Computed values

Task: estimate the r²SCAN result for an O atom (neighbours Ga at 1.84 Å (which has 4 O), Ga at 1.86 Å (4 O), Zn at 1.99 Å (4 O)) in a-Ga-Zn-O (cation ratio Ga:Zn = 5:1) (defect-free, quenched sample 4) (remark: not checked against measurements; a learned potential made the glass).
Answer: initial-state contribution to the O 1s binding energy shift from the average over O atoms in the defect-free film 0.22 eV

Q: What does LAK on r2SCAN geometries give for a Zn atom (bonded to 4 O; 2.47 Å from the defect) at an O vacancy (charge +2; the missing O was bonded to 1 Ga and 2 Zn; nearest metals Zn at 1.8 Å, Ga at 2.4 Å, Zn at 2.5 Å, Zn at 2.7 Å and Ga at 2.8 Å) in amorphous In-Ga-Zn-O (In:Ga:Zn = 1:3:6) (remark: such values missed their lab check; a learned potential made the glass; includes a lasting rearrangement of the glass)?
A: The zinc-67 quadrupolar coupling C_Q is -30.5 MHz.

Task: estimate the LAK on r2SCAN geometries result for a Ga atom (bonded to 4 O; 3.90 Å from the defect) at interstitial H (charge -1; as H on metal; nearest metals In at 1.8 Å, In at 2.2 Å, Zn at 2.8 Å, In at 3.2 Å and Ga at 3.4 Å) in amorphous In-Ga-Zn oxide (In:Ga:Zn = 3:2:1) (remark: such values missed their lab check; a learned potential made the glass; usually not the lowest form at this charge).
Answer: C_Q(⁷¹Ga) 7.5 MHz

Q: What does r²SCAN give for an O atom (bonded to 3 In and 1 Ga; 2.75 Å from the defect) at an O vacancy (charge 0; the missing O was bonded to 1 In and 2 Ga; nearest metals In at 1.8 Å, Ga at 1.8 Å, Ga at 2.7 Å, Ga at 3.0 Å and In at 3.6 Å) in a-In-Ga-O (cation ratio In:Ga = 2:1) (remark: not checked against measurements; a learned potential made the glass; the structure isn't a minimum in HSE06; it may ionize in a larger cell; with the core hole its sign may differ)?
A: The initial-state contribution to the O 1s binding energy shift from the average over O atoms in the defect-free film is 0.25 eV and the initial-state ΔBE(O 1s) vs. the same atom without the defect is -0.07 eV.

Q: What does HSE give for an oxygen monovacancy complexed with a strontium-on-hafnium substitution in ordered Hf0.5Zr0.5O2 (space group Pc) (polar orthorhombic phase, Hf and Zr in alternate (001) planes, charge +1, spin 1/2, on the O site with 2 Hf and 1 Zr at a mean 2.11 Å, about C1 symmetry, nucleus: Zr with 7 O at 2.07 to 2.26 Å, 2.07 Å from the atom with the most spin) (remark: this charge is never the stable one; the isotropic part lacks core polarization)?
A: The b(⁹¹Zr) (axial hf coupling, A∥ = a + 2b) is -0.73 MHz.

Task: estimate the LAK on r2SCAN geometries result for an H atom (of a hydroxyl; nearest O at 0.970 and 2.46 Å; its O has Zn at 2.01 Å (which has 4 O), In at 2.27 Å (5 O), In at 2.62 Å (7 O)) at interstitial H (charge +1; as a hydroxyl; nearest metals Zn at 2.4 Å, In at 2.7 Å, In at 2.8 Å, Zn at 2.9 Å and Ga at 3.2 Å) in amorphous In-Ga-Zn-O (In:Ga:Zn = 1:4:1) (remark: such values missed their lab check, which had only other elements; a learned potential made the glass).
Answer: quadrupolar coupling C_Q(²H) 0.293 MHz and asymmetry parameter of the nuclear quadrupole interaction 0.02

Q: What does r²SCAN give for an O atom (bonded to 1 In and 2 Ga; 3.02 Å from the defect) at interstitial H (charge -1; as H on metal; nearest metals Ga at 1.6 Å, In at 2.1 Å, Zn at 2.9 Å, Zn at 3.4 Å and Zn at 3.4 Å) in amorphous In-Ga-Zn oxide (In:Ga:Zn = 1:2:1) (remark: not checked against measurements; a learned potential made the glass; usually not the lowest form at this charge; includes a lasting rearrangement of the glass; without the cell's charged background, about 0.2 eV higher per unit of positive charge; with the core hole its sign may differ)?
A: The initial-state contribution to the O 1s binding energy shift from the average over O atoms in the defect-free film is 0.11 eV and the initial-state ΔBE(O 1s) vs. the same atom without the defect is 0.13 eV.

Q: What does optB88-vdW//rev-vdW-DF2 give for the reaction SiH3F* → SiH2F* + H* on Ni/Si-terminated NiSi(010) (axes b < a < c) (remark: not checked against measurements; a bond is so stretched that an adsorbate may be little more than its pieces)?
A: The ΔE of reaction with adsorbates at infinite separation is -0.53 eV.

Task: estimate the r2SCAN+rVV10 result for the reaction Si-H + CH3OH → Si-OCH3 + H2 of one molecule with one Si-H bond in a-SiC:H (42 at.% H, Si40C44H60) (at one 1.49 Å bond picked as typical, with the attacked Si bonded to 1 H and 3 C, and the leaving H to 1 Si) (remark: not checked against measurements; the glass is a bond-switching model).
Answer: pre-reaction complex (PRC) formation energy from the free gas molecule and the empty glass host 0.56 eV

Q: What does rev-vdW-DF2 give for subsurface interstitial B under the Rh(110) surface (1.6 B atoms/nm², most stable site 2.15 to 4.3 Å deep) (remark: this method missed its lab check on pure metals)?
A: The boron absorption energy (gas reference: BH3 minus 3/2 H2, negative for exothermic uptake) is -1.07 eV and the energy difference ΔE with respect to B at the surface adsorption site is 0.75 eV.

Task: estimate the r2SCAN with HSE06 band edges result for a magnesium-on-aluminum substitution in cubic ordered In0.25Al0.75As (space group P-43m) (an ordered alloy, in the growth that favours it most, with chemical potentials relative to the elements of -1.28 eV for Mg and -1.19 eV for Al) (remark: not checked against measurements).
Answer: E_f(q = 0, E_F = E_VBM) 1.15 eV, E_f(q = -1, E_F = E_VBM) 1.27 eV and midgap formation energy 0.19 eV

Task: estimate the r²SCAN result for oxygen interstitial defect in a-In-Zn-O, In/Zn = 1/3 (at a site where it rests at charge 0 as a peroxide ion, with O bonded to Zn at 2.01 Å, Zn at 2.09 Å, In at 2.21 Å, and O bonded to Zn at 1.97 Å, In at 2.15 Å, Fermi level at the conduction band minimum, against ½O2) (remark: a learned potential made the glass; not checked against measurements, and a related check on crystals missed; one site in one model).
Answer: ΔE_f (charge 0) 0.58 eV and ΔE_f (charge -2) -0.14 eV